Simulation summary

1. RbGd2H2S2 in P63/mmc, (0001) surface: DFT (r2SCAN) work function Φ 1.8 eV
2. TaPd12 in Im-3, (310) surface: DFT (r2SCAN) work function Φ 4.9 eV